| Compound | Space group | Case | Functional | Result |
|---|---|---|---|---|
| WRu2Li | No. 225 | - | r2SCAN | mean density of states in a window of roughly ±0.2 eV centred on EF 0.684 states/eV per atom; ⟨vF⟩ 4.319 10⁵ m/s; orientationally averaged unscreened plasma frequency 5.160 eV; direction-averaged resistivity scaling figure of merit (ρ0λ) 8.838 10⁻¹⁶ Ω m² |
| fcc copper | - | - | LAK | mean density of states in a window of roughly ±0.2 eV centred on EF 0.291 states/eV per atom; ⟨vF⟩ 11.43 10⁵ m/s |
| NbMoN | Pmn21 | - | LDA | mean density of states in a window of roughly ±0.2 eV centred on EF 0.701 states/eV per atom |
| Ag3BiS4 | C2/m | on the lattice of Ag3BiSe4 | r2SCAN | mean density of states in a window of roughly ±0.2 eV centred on EF 0.368 states/eV per atom |
| orthorhombic Cu2GeSe3 | Imm2 | +1% biaxial strain in the (001) plane, other dimensions held | AM05 | mean density of states in a window of roughly ±0.2 eV centred on EF 0.159 states/eV per atom |
| Rb2HgF5 | No. 123 | - | vdW-DF3-opt2 | mean density of states in a window of roughly ±0.2 eV centred on EF 0.663 states/eV per atom |
| SrCuSn | P63/mmc | - | M06-SX | mean density of states in a window of roughly ±0.2 eV centred on EF 0.445 states/eV per atom |
| Zn2NiCu | P4/mmm | - | r2SCAN+rVV10 | mean density of states in a window of roughly ±0.2 eV centred on EF 0.372 states/eV per atom; ⟨vF⟩ 7.126 10⁵ m/s |